Computed values

With r2SCAN, we obtain for the AuNiY (001) surface [P2_1/c, #14] (6.8 Å thick layer) a surface energy of 1.49 J m-2.
Calculations on SnRu5Hf4 [P4/mmm, #123] with r2SCAN yield a ΔEf of -0.74 eV per atom.
With optB88-vdW, we obtain for WTaS2Se2 [Cm, #8] a DOS within ~0.2 eV of EF of 0.465 states/eV per atom.
Calculations on a neutral Cu vacancy (next to 6 Al and 3 Y) in YCuAl [P-62m] (27-atom cell, from the pure elements) with HSE06 (remark: doubtful: it includes the strain energy of another functional's geometry) yield an E_f of 1.44 eV.
Calculations on the VTi3C3 (001) surface [Cmcm, #63] (8.6 Å thick layer) with HSE06 yield an E_vac − EF of 3.93 eV.
With HSE06, we obtain for Zn3Ni2PtZr3 [P-62m, #189] (remark: doubtful: it includes the strain energy of another functional's geometry) a ΔEf of -0.57 eV per atom.
With SCAN+rVV10, we obtain for the AuPd2Ba (11-20) surface [R-3m, #166] (6.9 Å thick layer) an E_vac − EF of 3.63 eV.
Calculations on the neutral point defect Ta_Pt (site 4 of 4) in Pt9TaY2 [P4/mmm, #123] (periodic cell with 24 atoms) with r2SCAN yield a DOS within ~0.4 eV of EF of 0.423 states/eV per atom.
Calculations on Cd4Mg2S3Se3 [P3m1, #156] with r2SCAN yield a lattice constant a of 4.208 Å and a cell parameter along the c axis of 20.51 Å.
Calculations on a free-standing 2D crystal of Sn3TaS2Se6 [P2/m, #10] (layer number N = 1) with r2SCAN+D3(BJ)+SOC yield a cleavage energy of 0.31 J m-2.
With vdW-DF-cx, we obtain for the (11-20) surface of BaZn2Al [R3m] (6.5 Å film) an E_vac − EF of 2.72 eV.
With r2SCAN+D3(BJ)-ATM, we obtain for the neutral point defect V_S (site 5 of 8) in a sheet of Sn2NbHfS8 (periodic cell with 36 atoms) a DOS within ~0.4 eV of EF of 0.254 states/eV per atom.
Calculations on the point defect Pb_Ge in Cs2GeSb2 [C2/c, #15] (on 1 of 6 sublattice sites) with vdW-DF yield a theoretical largest gap near EF of 0.376 eV and a theoretical gap between the highest occupied and lowest unoccupied levels of 0.376 eV.
With r2SCAN, we obtain for the point defect Na_Ca in V2CaO5 [P2_1/m, #11] (on 1 of 4 sublattice sites) (remark: doubtful) a total magnetic moment per cell of 0.027 Bohr magnetons and a largest single-site spin moment (m_max) of 0.763 Bohr magnetons.
With r2SCAN+rVV10, we obtain for niobium gallium carbide [R-3m, #166] a DOS within ~0.4 eV of EF of 0.452 states/eV per atom.
Calculations on CsRbTe3 [Cmc21] with MS2 yield a CBM effective mass of 0.40 m_e.
Calculations on the (11-20) surface of SrMg2As2 [P-3m1] (13.2 Å film) with MACE-MPA-0 (machine-learned potential) yield a surface energy of 0.75 J m-2.
Calculations on the FeHf4Si (101) surface [P4/mcc, #124] (4.1 Å thick layer) with HSE06 yield an E_vac − EF of 3.74 eV.
Calculations on Ga2In2Mg [P4/mbm, #127] with PET-MAD-S 1.6 (machine-learned potential) yield a lowest zone-center optical phonon frequency (negative if imaginary) of 33.75 cm-1.
With r2SCAN, we obtain for the B2 AlGd (110) surface (5.1 Å thick layer) a surface energy of 1.01 J m-2.
With HSE06, we obtain for the neutral point defect V_Rb in ordered Rb0.4Na0.6Br [C2/m, #12] (relative to the pure elements, supercell of 30 atoms) (remark: doubtful: it includes the strain energy of another functional's geometry) an E_f of 5.33 eV.
Calculations on the point defect Al_Ga in BiGa2Sr5 [Fmmm, #69] (on 1 of 8 sublattice sites) with PBEsol yield a DOS within ~0.4 eV of EF of 0.836 states/eV per atom.
With rVV10, we obtain for the neutral point defect V_Au in AuAgS [P2_1/m, #11] (relative to the pure elements, supercell of 36 atoms) an E_f of 0.65 eV.
With PBEsol+DMFT, we obtain for the FeLa (11-20) surface [R-3m, #166] (3.9 Å thick layer) a largest local d moment surviving at long times in the paramagnet of 0.669 Bohr magnetons and a maximum instantaneous local moment of a d shell of 1.932 Bohr magnetons.
Calculations on the neutral point defect F_i in ordered Ga0.2Al0.8N [Cm, #8] (periodic cell with 50 atoms) with MS0 (remark: doubtful) yield a total magnetic moment per cell of 1 Bohr magnetons.
Calculations on the point defect La_Zr in ZrGe2O6 [C2/c, #15] (on 1 of 4 sublattice sites) with HSE06 (remark: doubtful: it includes the strain energy of another functional's geometry) yield an energy of substitution of 3.90 eV.
With PET-OMat-S (machine-learned potential), we obtain for the PdCsBr3 (010) surface [C2/m, #12] (16.1 Å thick layer) a surface energy of 0.03 J m-2.
Calculations on CsRbMg4Hg4As6 [Fmmm] with r2SCANh (remark: doubtful: it includes the strain energy of another functional's geometry) yield a ΔE_mix vs. Pmmm CsMg2Hg2As3 and Pmmm RbMg2Hg2As3 of 0.902 meV per atom.
Calculations on the point defect Al_Zn (next to 6 Ag and 2 Au) in Zn6Ag5Au [Cmmm, #65] (on 1 of 18 sublattice sites) with r2SCAN yield a DOS within ~0.4 eV of EF of 0.229 states/eV per atom.
With HSE06, we obtain for the point defect Cu_Co (8-fold site) in Co5Si3 [P6_3/mcm, #193] (on 1 of 20 sublattice sites) (remark: doubtful: the cells may be in different spin or electronic states, so their differences needn't come from the stated change) a DOS within ~0.4 eV of EF of 0.153 states/eV per atom, a spin polarization around the Fermi energy of 15.74 %, a total magnetic moment per cell of 18.05 Bohr magnetons and a largest single-site spin moment (m_max) of 1.487 Bohr magnetons.
With HSE06, we obtain for the Co2SrGeN (100) surface [Cmcm, #63] (3.9 Å thick layer) a theoretical VBM–CBM gap of 0.00 eV.
With MEAM (force field), we obtain for Al5NiCo4 [P4/mmm, #123] a Hill shear modulus of 98.88 GPa, a VRH-averaged elastic modulus E of 246.2 GPa, an elastic constant C11 of 248.1 GPa, an elastic constant C12 of 101.0 GPa, an elastic constant C13 of 128.6 GPa and an elastic constant C33 of 236.8 GPa.